* cubic diamond (C): PBEsol calculated VBM–CBM gap 4.00 eV [experimental value: band gap 5.5 eV (diamond, bulk)]
* wurtzite HgSe, on the lattice of CdSe: r2SCAN calculated VBM–CBM gap 0.00 eV [experimental value: unstrained HgSe (F-43m): band gap 0.0 eV (zero-gap material)]
* intermetallic Au₂CuSn₃ (P3̄m1, trigonal), +2% uniaxial strain along [1-100], other dimensions held: PBE calculated VBM–CBM gap 0.00 eV
* InBTeF₄ (F4̄3m, cubic), on the lattice of InBSeF4: PBEsol calculated VBM–CBM gap 0.00 eV
* GeSc₂Te₄ (Fmmm, orthorhombic): PW91 calculated VBM–CBM gap 0.00 eV
* 39R-SiC, +4.5% biaxial strain in the (0001) plane: GFN1-xTB (tight binding) calculated VBM–CBM gap 2.06 eV [experimental value: unstrained SiC (α (hexagonal), P63mc): band gap 3.0 eV]
* layered perovskite Nb₂Sr₂O₇ (Cmc2₁, orthorhombic): PBEsol calculated VBM–CBM gap 2.64 eV [experimental value: band gap 3.9 eV (layered perovskite)]
* CdZn3S3Se (R3m): r2SCAN calculated VBM–CBM gap 2.07 eV